First-principles data

AlB15Se16 [Cm]
functional: a fit to the RPA's screening (on r2SCAN's bands)
screening parameter μ: 1.28 Å⁻¹

Ag2HgGeTeSe3 [P1]
functional: a fit to the RPA's screening (on r2SCAN's bands)
screening parameter μ: 1.20 Å⁻¹

ilmenite CdTiO3 [R-3]
functional: a fit to the RPA's screening (on r2SCAN's bands)
screening parameter μ: 1.44 Å⁻¹

In2GeSe [I-42d]
functional: a fit to the RPA's screening (on r2SCAN's bands)
screening parameter μ: 1.14 Å⁻¹

SrSn3S4 [Pm]
functional: a fit to the RPA's screening (on r2SCAN's bands)
screening parameter μ: 1.22 Å⁻¹

AgHg2GaTe4 [I-42m]
functional: a fit to the RPA's screening (on r2SCAN's bands)
screening parameter μ: 1.12 Å⁻¹

Ag4Hg3Sn2Se9 [P1]
functional: a fit to the RPA's screening (on r2SCAN's bands)
screening parameter μ: 1.19 Å⁻¹

AgIn2AsTe2 [I-4m2]
functional: a fit to the RPA's screening (on r2SCAN's bands)
screening parameter μ: 1.13 Å⁻¹